First-principles data

With transition-state theory on PBEsol with r2SCAN+rVV10's prefactor, we obtain for an Mo self-adatom at a close-packed step on Mo(110), Zn impurities filling alternate edge positions (remark: the same calculation in r2SCAN+rVV10 missed its lab check on barriers; the adatom is metastable, as it's lower once it enters or rearranges the surface; the added element's arrangement is assumed) a rate per path of descending the step by a hop (25 °C) of 3.6e-27 s⁻¹, a rate per path of descending the step by a hop (100 °C) of 2.8e-19 s⁻¹, a rate per path of descending the step by a hop (250 °C) of 2.8e-10 s⁻¹ and a rate per path of descending the step by a hop (400 °C) of 2.7e-05 s⁻¹. With transition-state theory on r2SCAN+rVV10, we obtain for a single adatom of Ru at a step of type A (square microfacet) on Ir(111) (remark: this method missed its lab check on barriers; functionals disagree on its spin) a rate per path of descending the step by a hop (25 °C) of 1100 s⁻¹, a rate per path of descending the step by a hop (100 °C) of 83000 s⁻¹, a rate per path of descending the step by a hop (250 °C) of 1.2e+07 s⁻¹ and a rate per path of descending the step by a hop (400 °C) of 1.8e+08 s⁻¹. With transition-state theory on r2SCAN+rVV10, we obtain for a single Cu adatom at an Ni-substituted B-type step of Cu(111), with every second edge atom replaced by Ni (remark: this method missed its lab check on barriers; the added element's arrangement is assumed) a rate per path of descending the step by a hop (25 °C) of 5100 s⁻¹, a rate per path of descending the step by a hop (100 °C) of 270000 s⁻¹, a rate per path of descending the step by a hop (250 °C) of 2.6e+07 s⁻¹ and a rate per path of descending the step by a hop (400 °C) of 3.2e+08 s⁻¹. With transition-state theory on r2SCAN+rVV10 with PBEsol's prefactor, we obtain for one adsorbed Rh atom at an A-type step (square microfacet) of Rh(111) with an alternating Rh–Si step edge (remark: this method missed its lab check on barriers; the adatom is metastable, as it's lower once it enters or rearranges the surface; the slab's magnetism may be an artefact; the added element's arrangement is assumed) a rate per path of descending the step by a hop (25 °C) of 68 s⁻¹, a rate per path of descending the step by a hop (100 °C) of 9500 s⁻¹, a rate per path of descending the step by a hop (250 °C) of 2.7e+06 s⁻¹ and a rate per path of descending the step by a hop (400 °C) of 6e+07 s⁻¹. With transition-state theory on r2SCAN+rVV10 with PBEsol's prefactor, we obtain for a single Ru adatom at a square-microfaceted A step of Ru(0001) whose edge has Cu in every third site (remark: this method missed its lab check on barriers; the slab's magnetism may be an artefact; the added element's arrangement is assumed) a rate per path of descending the step by a hop (25 °C) of 0.0058 s⁻¹, a rate per path of descending the step by a hop (100 °C) of 5.1 s⁻¹, a rate per path of descending the step by a hop (250 °C) of 12000 s⁻¹ and a rate per path of descending the step by a hop (400 °C) of 840000 s⁻¹.